cubic tin mercury sulfide Sn3HgS4 in P-43m, cubic | hybrid DFT (HSE06) (remark: doubtful: so small a gap may close between the k-points) | theoretical band gap: 0.1 eV
Ba2SrIn2As4 in C2/m, +0.8% biaxial strain in the (001) plane | TPSS | theoretical band gap: 0.3 eV
trigonal scandium silver selenide ScAgSe2 in P-3m1, trigonal, +2.25% biaxial strain parallel to (10-10), zero out-of-plane strain | hybrid DFT (HSE06) | theoretical band gap: 1.7 eV
C11b Ti2Pd, uniaxial strain ε = +1.5% along [001] | hybrid DFT (HSE06) | theoretical band gap: 0.0 eV
orthorhombic hafnium magnesium carbide Hf2MgC in Cmcm, orthorhombic, in the Hf2ZnC lattice | DFT (r2SCAN) | theoretical band gap: 0.0 eV
Ga5AsSb4 in I-4, -0.75% biaxial strain in the (110) plane | hybrid DFT (HSE06) | theoretical band gap: 0.9 eV; vs measured: unstrained GaAs0.2Sb0.8 (alloy, F-43m): band gap = 0.68 eV (polycrystal, 300 K, optical)
BeNaAgSiSe4 in I-4, I-4 order with 33% unlike pairs | HSE12s | theoretical band gap: 1.7 eV
quaternary Heusler CrFeCoGe in F-43m | PBEsol+DMFT | theoretical band gap: 0.0 eV
CsCl-type RhIn in Pm-3m, cubic, uniaxial strain ε = +1.5% along [111] | HSEsol | theoretical band gap: 0.0 eV
monoclinic CdGeZn2O4 in P2/m, monoclinic, in the CdSnZn2O4 lattice | AM05 | theoretical band gap: 0.5 eV
monoclinic C10Br8N2 in P21/c, monoclinic, pressure: 3 GPa | r²SCAN+D3(BJ) | theoretical band gap: 2.4 eV
orthorhombic hafnium zirconium platinum germanide HfZr2Pt4Ge4 in Immm, orthorhombic, pressure: 4 GPa | hybrid DFT (HSE06) | theoretical band gap: 0.0 eV
In3Al2P3Sb2 in Imm2, +1% uniaxial strain along [100], other dimensions held | hybrid DFT (HSE06) | theoretical band gap: 1.1 eV
tetragonal Lu3PdNi2 intermetallic in P4/mmm, tetragonal, biaxial ε_∥ = +1%, (100) plane | hybrid DFT (HSE06) | theoretical band gap: 0.0 eV
orthorhombic Sb2TeO6 in Ccce, orthorhombic | hybrid DFT (HSE06) | theoretical band gap: 2.2 eV
rhombohedral tin diselenide in R-3m, rhombohedral, uniaxial strain ε = +2% along [11-20] | HSE06+D3 | theoretical band gap: 1.0 eV; vs measured: unstrained SnSe2 (P-3m1): band gap = 1.03 eV